r²SCAN+rVV10 predicts that the reaction Si-CH3 + CH3OH → Si-OCH3 + CH4 of one molecule with one Si-CH3 bond in amorphous carbon-doped silicon oxide (SiCOH) with a methyl/Si molar ratio of one third (represented by Si30C10O55H30) (pre-reaction complex at one 1.83 Å Si–C bond chosen for a low-energy transition state, attacked Si bonded to 3 O and 1 C, leaving C bonded to 3 H and 1 Si at 108°, 112° and 113° to that bond) (remark: the glass is a bond-switching model) has a Si···C separation of the attacked centre and the leaving atom of 1.83 angstrom, a Si–O distance (attacked atom to the molecule's O) of 4.05 angstrom, a distance d(O–H) between the molecule's O and the H being transferred of 0.97 angstrom and a leaving C–transferred H separation of 3.86 angstrom. r²SCAN+rVV10 predicts that the reaction Si-C + CH3OH → Si-OCH3 + H-C of one molecule with one Si-C bond in hydrogenated amorphous silicon carbide (SiC:H) with 42% H (modelled as Si40C44H60) (at one 1.89 Å bond picked as typical, with the attacked Si bonded to 4 C, and the leaving C to 2 H and 2 Si at angles of 105°, 107° and 115° to the bond, at the transition state) (remark: the glass is a bond-switching model; the highest of 2 saddles; a higher saddle may lie on the way) has a Si···C separation of the attacked centre and the leaving atom of 2.95 angstrom, a Si–O distance (attacked atom to the molecule's O) of 2.30 angstrom, a distance d(O–H) between the molecule's O and the H being transferred of 2.51 angstrom and a leaving C–transferred H separation of 1.09 angstrom.